Computed values

- amorphous InGaZnO_x (In/Ga/Zn molar ratio 5/1/3), O atom (of a hydroxyl; neighbours Ga at 1.95 Å (which has 4 O), Zn at 1.96 Å (4 O), In at 2.43 Å (5 O); H at 1.082 Å; 1.08 Å from the defect) at interstitial H (charge -1; as a hydroxyl; nearest metals Zn at 2.4 Å, Ga at 2.5 Å, In at 2.6 Å, In at 2.7 Å and In at 2.8 Å): r2SCAN ΔSCF (remark: a learned potential made the glass; metals trap two of the electrons, and in HSE06 such forms are almost never as stable as charge +1; without the cell's charged background, about 0.2 eV higher per unit of positive charge) O 1s XPS binding energy shift vs. the mean over O atoms in the defect-free film 1.22 eV
- single-layer MoS2 with an amorphous HfO2 overlayer, O atom (bonded to 1 H at 0.97 Å and 1 Hf at 1.93 Å with an angle of 124°; 1.4 Å into the amorphous HfO2 from the interface) in a stack: HSE06 ΔSCF on HSE06+D3(BJ) geometries (remark: atoms' shifts narrowly missed their lab check; one small model of the interface) O 1s core-level shift with respect to the mean binding energy in the a-HfO2 interior 0.09 eV
- amorphous InGaZnO_x (In/Ga/Zn molar ratio 1/1/4), O atom (of a hydroxyl; neighbours Zn at 2.01 Å (which has 4 O), Zn at 2.09 Å (5 O), In at 2.21 Å (6 O); H at 0.974 Å; 0.97 Å from the defect) at interstitial H (charge +1; as a hydroxyl; nearest metals Zn at 2.3 Å, Zn at 2.5 Å, Zn at 2.5 Å, In at 2.6 Å and Ga at 2.7 Å): HSE06 ΔSCF on r2SCAN geometries (remark: a learned potential made the glass; without the cell's charged background, about 0.2 eV higher per unit of positive charge) O 1s XPS binding energy shift vs. the mean over O atoms in the defect-free film 1.91 eV
- amorphous Si3N4 (NH2: 4.3 nm⁻², NH: 4.3 nm⁻²), O atom (in C9H10O2Ru; bonded to C) of reacted RuCpEt(CO)2 (inserted into a surface Si-N bond), coverage 0.86 per nm²: PBEsol ΔSCF on r2SCAN+rVV10 geometries (remark: not checked against measurements; one small patch, and a learned potential made the glass; the surface is metastable, as it has a lower form; other products may be lower) core-level O 1s binding-energy shift (relative to O bonded to C in gaseous RuCpEt(CO)2) -2.51 eV
- amorphous In-Ga-Zn oxide (In:Ga:Zn = 3:1:2), O atom (neighbours Zn at 1.94 Å (which has 5 O), In at 2.00 Å (5 O), In at 2.08 Å (5 O); 3.76 Å from the defect) at interstitial H (charge -1; as H on metal; nearest metals In at 1.7 Å, Zn at 2.4 Å, Zn at 2.4 Å, Zn at 2.5 Å and In at 2.8 Å): HSE06 ΔSCF on r2SCAN geometries (remark: not checked against measurements; a learned potential made the glass; usually not the lowest form at this charge; without the cell's charged background, about 0.2 eV higher per unit of positive charge) O 1s XPS binding energy shift vs. the mean over O atoms in the defect-free film -0.86 eV
- α-cristobalite SiO2(101) with 4.9 single silanols per nm², O atom (in Cl3H2HfO3Zr; bonded to Zr and Hf) of the adsorbed product of the step Hf-O-H* + ZrCl4 → Hf-O-ZrCl3* + HCl (earlier: HfCl4 binds at O-H and loses Cl as HCl, then H2O replaces the grafted group's Cl with OH, releasing HCl (three times)), coverage 0.61 per nm²: PBEsol ΔSCF on r2SCAN+rVV10 geometries (remark: not checked against measurements; the product may have lower forms) O 1s XPS peak shift in binding energy, referenced to O with 2 bonded H neighbours in H2O vapour -3.37 eV
- Si(001)/SiO2/Al2O3 stack, O atom (bonded to 3 Al at 1.76 to 1.88 Å; 3.8 Å into the amorphous Al2O3 from the SiO2/Al2O3 interface nearest the channel's lower face) in a stack: HSE06 ΔSCF (remark: atoms' shifts narrowly missed their lab check; one small model of the interface; includes this model's interface dipole) O 1s BE shift (vs. mean line inside the a-SiO2 on top of the channel) -0.99 eV
- InGaZnO4 (P2/m), Sn on In's site next to interstitial O, Ga and Zn ordered in rows, charge +1, on the In site with 6 O at 2.15 to 2.21 Å and the O site with 1 Ga at 1.94 Å and 3 In at 2.21 to 2.23 Å, atom: O with 1 O at 1.45 Å, 1 Ga at 1.91 Å and 1 In at 2.18 Å, part of the defect: HSE06 ΔSCF on r2SCAN geometries (remark: such values missed their lab check) O 1s binding energy minus its site-averaged value in the defect-free lattice 2.37 eV